Simulation summary

r2SCAN+rVV10 predicts that Ru(0001) with adsorbed BCl3 and no other surface species or termination layer (coverage 0.99 per nm², intact) (remark: at best metastable, as a reacted form is lower in r2SCAN+rVV10) has a shortest Cl-Ru bond length between adsorbate and surface of 2.44 angstrom, a shortest B-Ru bond length between adsorbate and surface of 2.34 angstrom and a largest change in d(B–Cl) from the free to the adsorbed molecule of 0.172 angstrom.
r2SCAN+rVV10 gives SiH2Cl2 adsorbed on a bare RuAl(110) slab (coverage 1.00 per nm², intact) (remark: at best metastable, as a reacted form is lower in r2SCAN+rVV10) a shortest Cl-Ru bond length between adsorbate and surface of 2.61 angstrom, a largest change in d(Si–Cl) from the free to the adsorbed molecule of 0.020 angstrom and a largest change in d(Si–H) from the free to the adsorbed molecule of 0.001 angstrom.